compound	space group	case	functional	remark	result
isolated Cu adatom on Al(111) with 25% Ag in the top layer	-	-	RPBE	not checked against measurements; the added element's arrangement is assumed	surface migration energy by the hopping mechanism, easiest direction 0.310 eV; Ea for exchange with a surface atom 0.448 eV
TiB2	P6/mmm	Mg migration by the interstitial mechanism	r2SCAN	not checked against measurements; may not be converged with the cell's size	solution energy at the highest saddle point, relative to bulk Mg 12.56 eV
monoclinic HfO2(001) after amination, with bridge-bonded NH2 at 3.8 nm⁻² and bridge-bonded OH at 3.8 nm⁻²	-	surface Hf atom (bonded to 6 O, and to O of the adsorbate; 1.6 Å below the adsorbate-free surface's top heavy atom) beside reacted HCOOH (split into CHO2 (on Hf) and H (on N)), at a coverage of 0.95/nm²	r2SCAN ΔSCF on r2SCAN+rVV10 geometries	its lab check passed, but had no case like this; the surface is metastable, as it has a lower form; other products may be lower; less sure for a transition metal in a compound	XPS chemical shift of Hf 4f7/2 from the substrate component 0.11 eV; Hf 4f7/2 CLS in the initial-state approximation, relative to the substrate peak -0.05 eV; core-hole screening contribution to the Hf 4f7/2 BE shift relative to the substrate signal 0.16 eV
O migration toward the surface in the Si/Ti-terminated C54-TiSi2(131) slab	-	axes a < b < c, 1.4 O atoms/nm², from its most stable site 2.15 to 4.3 Å deep to that up to 2.15 Å deep	r2SCAN+rVV10 on rescaled rev-vdW-DF2 geometries	not checked against measurements; a lower route may have been missed; not the effective barrier, as the route passes a lower minimum that would trap the atom	ETS − EIS without zero-point energy 0.46 eV
amorphous InGaZnO_x (In/Ga/Zn molar ratio 2/1/3)	-	O atom (bonded to 1 In and 2 Zn; 2.98 Å from the defect) at an O vacancy holding one H (charge -1; as H on metal; the missing O was bonded to 1 In and 3 Zn; nearest metals Zn at 2.0 Å, Zn at 2.2 Å, In at 2.2 Å, Zn at 2.4 Å and Zn at 3.2 Å)	r2SCAN	such values missed their lab check; a learned potential made the glass; it may ionize in a larger cell; metals trap two of the electrons, and in HSE06 such forms are almost never as stable as charge +1; the sign means little, as η is near 1	C_Q(¹⁷O) -3.54 MHz; quadrupolar asymmetry parameter ηQ 0.96
HCHO* → CH2* + O* on acac-precovered Ru(0001) (2.5 acac/nm²)	-	1.59 nm² cell, acac: acetylacetonate	harmonic transition-state theory on optB88-vdW//rev-vdW-DF2	the same calculation in rev-vdW-DF2 missed its lab check on clean surfaces' barriers; the barrier may be too high, as the path starts above the reactants' lowest state; any barrier to entering the layer is left out	log₁₀ of the reaction probability per gas-surface collision at 300 °C, without blocking by the layer -2.0
zirconium(III) nitride (ZrN)	Fm-3m, No. 225	oxygen interstitial (O(i)), in 1 bar H2O + 1 bar H2, provided no compound precipitates	r2SCAN	not checked against measurements	log10 of the oxygen solubility (atoms per host atom) at 100 °C -22.8; log10 of the oxygen solubility (atoms per host atom) at 400 °C -13.7; log10 of the oxygen solubility (atoms per host atom) at 800 °C -9.4
amorphous InGaZnO_x (In/Ga/Zn molar ratio 3/2/1)	-	Zn atom (bonded to 5 O; 3.92 Å from the defect) at an O vacancy holding one H (charge +1; as H on metal; the missing O was bonded to 1 In, 2 Ga and 1 Zn; nearest metals Ga at 1.9 Å, In at 2.4 Å, Zn at 2.5 Å, Ga at 2.6 Å and Ga at 3.5 Å)	LAK on r2SCAN geometries	such values missed their lab check; a learned potential made the glass; the sign means little, as η is near 1	⁶⁷Zn C_Q 10.7 MHz
PH2(ads) → PH(ads) + H(ads) on Al-terminated NiAl(100)	-	-	rev-vdW-DF2	not checked against measurements	reaction energy for separately adsorbed reactants and products -0.83 eV
amorphous InGaZnO_x (In/Ga/Zn molar ratio 4/2/3)	-	O atom (bonded to 3 In; 3.67 Å from the defect) at an O vacancy holding one H (charge -1; as H on metal; the missing O was bonded to 3 In and 1 Zn; nearest metals In at 2.0 Å, In at 2.0 Å, Zn at 2.3 Å, In at 2.7 Å and Zn at 3.2 Å)	LAK on r2SCAN geometries	such values missed their lab check; a learned potential made the glass; it may ionize in a larger cell; metals trap two of the electrons, and in HSE06 such forms are almost never as stable as charge +1	C_Q(¹⁷O) 3.76 MHz
Ta substituting for Cu at the Σ5 (310)[001] symmetric tilt grain boundary in fcc Cu	-	one Ta atom per 0.20 nm² of boundary, pulled along its normal at 0 K with the lateral lattice held, 40-site bicrystal 3.6 Å across at its narrowest with boundaries 12 Å apart	r2SCAN	not checked against measurements; usually a few % past an instability	ideal strength in tension, taken as the highest normal stress 22.3 GPa
AlI3* → AlI2* + I* on Al/Co-terminated CoAl(110) with 6.6 preadsorbed CO per nm²	-	slab cell with a surface area of 0.91 nm²	rev-vdW-DF2	this method missed its lab check on clean surfaces' barriers; the saddle has no imaginary mode on a rigid slab; the layer rearranges into a higher form than its reference, and a lower one may exist	reaction barrier measured from the adsorbed reactant 0.51 eV; transition-state energy relative to the gas-phase reactant -0.92 eV